Simulation summary

Formula & Space group & Method & Magnetization M [Bohr magnetons per atom] \\
\hline
monoclinic Cs11In2O6 & P21/c & DFT-r2SCAN & 0.05 \\